DFT results

| Compound | Space group | Case | Method | Remark | Result |
|---|---|---|---|---|---|
| substitutional Nb at the Co site 0.9 Å below the Co/Si-terminated CoSi(100) surface | - | - | rev-vdW-DF2 | this method missed its lab check on pure metals; the clean slab may be magnetic | formation energy of substitutional Nb on the Co site, referenced to solid Nb and ferromagnetic solid Co 0.74 eV |
| fluorinated (-111) facet of m-HfO2 carrying 18.3 F per nm² | - | one impact of a neutral 25 eV Xe atom, normal incidence, impact parameter 1.14 Å to F (1.0 Å above the top) and 1.30 Å to Hf (0.5 Å below the top), slab at 0 K, at the instant of peak force on the projectile | r2SCAN+rVV10 on r2SCAN geometries | not checked against measurements; one trajectory, not a mean | potential energy with respect to the substrate at rest and the projectile at infinite separation 11.53 eV |
| reaction tmm* → CH2CCH2* + CH2* on Al-terminated NiAl(100) | - | tmm: trimethylenemethane | RPBE//rev-vdW-DF2 | not checked against measurements | ΔEr (each adsorbed species calculated separately) 0.20 eV |
| α-cristobalite SiO2(101) with a single-silanol density of 4.9 nm⁻² | - | band of the bend of OH bonded to Si (mixed with the Si-O stretch of OH bonded to Si; motion of the slab's own bonds; one mode per cell) at the reacting site before the step O-H* + InMe3 → O-InMe2* + CH4, slab model with a cell area of 1.6 nm² | r2SCAN+rVV10 | such values missed their lab check in r2SCAN+rVV10 | ν̃_harm 983 1/cm |
| ZrHfO4 | P2_1 | Rh incorporated on the Hf sublattice, alloy with an ordered atomic arrangement | DFT-HSE06 | less sure for a partly filled d or f shell; the host's gap may be too narrow | (2-/-) level relative to the valence band maximum 3.60 eV; (2-/-) level's depth below the conduction band minimum 2.14 eV; (3-/2-) level relative to the valence band maximum 4.17 eV; (3-/2-) level's depth below the conduction band minimum 1.57 eV |
| MoCl4* + Si* → MoCl3* + SiCl* on tetragonal MoSi2(112) (Si termination, precovered with 16.9 Si per nm²) | - | periodic surface cell of 1.24 square nanometres | optB88-vdW//rev-vdW-DF2 | the same calculation in rev-vdW-DF2 missed its lab check on clean surfaces' barriers; the surface itself rearranges; the layer rearranges into a lower form than its reference; the layer has a lower arrangement that the search missed | Ea relative to separately adsorbed reactants 0.57 eV |
| C | Fd-3m | substitutional Al adjacent to substitutional Sn, charge 0, spin 1/2, about Cs symmetry, nucleus: Sn with 6 C at 1.95 to 2.42 Å and 1 Al at 2.32 Å, part of the defect, 2.13 Å from the atom with the most spin | DD-PBE0 on HSE06 geometries | the isotropic part lacks core polarization | isotropic component of the tin-119 hyperfine tensor -354 MHz; ¹¹⁹Sn dipolar hyperfine coupling T (A∥ = a_iso + 2T) -30.9 MHz |
| dissociation of adsorbed SiClI into adsorbed SiI and Cl on Si/Ti-terminated C54 TiSi2(131) (a < b < c setting) | - | - | RPBE//rev-vdW-DF2 | not checked against measurements | ΔEr (each adsorbed species calculated separately) -0.60 eV |